gahnite (ZnAl2O4), chromium substitutional on aluminum, 1-in-8 replacement
functional: PBEsol
net spin moment of the cell: 3 μB
largest spin moment on one atom: 2.516 μB

GaSe (P-6m2, No. 187), boron substitutional on selenium (site 1 of 2), 1-in-16 replacement
functional: rVV10
remark: doubtful
net spin moment of the cell: 0.997 μB

ordered Hf0.6Zr0.4S0.2Se1.8 (P3m1, No. 156), neutral vacant selenium site (site 8 of 9), supercell size: 45 atoms
functional: rVV10
remark: doubtful
net spin moment of the cell: 0.192 μB
largest spin moment on one atom: 0.020 μB

Mg2SnSiP4 (I-4), Bi substituting for Sn, 1 in 8
functional: PBEsol
remark: doubtful: the moment doesn't fit the electron count, so bands are partly filled on this k-mesh
net spin moment of the cell: 0.750 μB
largest spin moment on one atom: 0.073 μB